Calculated properties

cubic CsRbNi$_2$Cr$_3$O$_{12}$ [P2$_1$3, cubic] by r²SCAN+U → heat of formation -1.77 eV atom⁻¹
BaRh2Sb2 [I4/mmm] by r²SCAN → heat of formation -0.77 eV atom⁻¹
orthorhombic HfGeSe$_3$ [Pnma, orthorhombic] by HSE → calculated electronic band gap 1.31 eV
monoclinic V$_2$P$_2$O$_7$ [C2/c, monoclinic] by r²SCAN+U → compression modulus 121 GPa
tetragonal Nb$_5$As$_4$ [I4/m, tetragonal] by linear response in r²SCAN → electron-phonon coupling strength 0.32
tetragonal In$_2$ClF$_2$(110) slab [I4/mmm, tetragonal] by r²SCAN+rVV10 → surface energy 0.12 J/m^2
Mn2SiO4 [Fd-3m], temperature: 300, mass of: Mn, mass: 27.0 by Boltzmann equation in r²SCAN+U, with Mn's mass set to 27 → r2SCAN+U BTE mode-averaged phonon linewidth normalized by frequency at room temperature with mass substitution on one element 1.88 %, interband tunnelling share of the lattice thermal conductivity at room temperature (Boltzmann equation, r²SCAN+U, modified mass for one element) 7.29 %, proportion of heat-carrying phonon scattering caused by 4-phonon interactions at room temperature (Peierls-Boltzmann equation, r2SCAN with a Hubbard U correction, one element assigned a different mass) 7.1 %, phonon MFP at 50% κ$_L$ accumulation at room temperature from the r2SCAN+U BTE with the atomic mass of one element modified 22.6 nm
trigonal CaGa$_2$AlON$_3$ [P3m1, trigonal] by DD-r²SCANH with spin-orbit coupling → E$_g$^dir − E$_g$ (DD-r2SCANH) 0.00 eV
defect chalcopyrite HgAl$_2$Te$_4$, carriers: both by HSE06 with spin-orbit coupling where it matters → m$_e$* 0.26 mₑ
rhombohedral Hf$_2$C(10$\bar{1}$4) slab [R$\bar{3}$m, rhombohedral] by r²SCAN+D4 → surface energy 2.07 J/m^2
Ba3Sr2Ge2N6 [C2/m], (001) surface by r²SCAN (remark: perhaps lowered by a distortion) → surface energy 1.16 J/m^2
orthorhombic PbThTeO$_6$ [P2$_1$2$_1$2$_1$, orthorhombic], temperature: 300 by r²SCAN → c-axis lattice thermal conductivity at room temperature from the Boltzmann transport equation with r2SCAN 1.77 W/mK
monoclinic CsRbGa$_2$TaO$_5$(AsO$_4$) [Pm, monoclinic] by r²SCAN → shear modulus 32 GPa, Young's modulus 81 GPa
trigonal ZrN [P$\bar{3}$m1, trigonal], wavelength: 633, thickness: 10 by PBEsol, for the best-conducting or the mean polarisation (remark: above a zero of ε1 at 2.78 eV that is too damped to count) → energy ħω_pl of the lowest plasma resonance (highest-conductivity or mean polarisation) 13.96 eV
trigonal Ca$_9$Sn$_3$O$_2$ [P$\bar{3}$m1, trigonal] by Boltzmann equation in r²SCAN → coherence fraction κ$_C$/(κ$_P$ + κ$_C$) at room temperature from r2SCAN BTE calculations 9.99 %, lattice thermal conductivity anisotropy ratio κ$_{max}$/κ$_{min}$ at room temperature (BTE, r2SCAN) 1.09, minimum over directions of the lattice thermal conductivity κ$_l$ at room temperature from r2SCAN Boltzmann transport 4.00 W/mK, average relative linewidth ⟨Γ/ω⟩ at room temperature from the r2SCAN phonon Boltzmann equation 1.88 %, average κ$_L$ (r2SCAN, 300 K) 4.2 W/mK
PbHgO3 [P63/mmc] by r²SCAN → heat of formation -0.46 eV atom⁻¹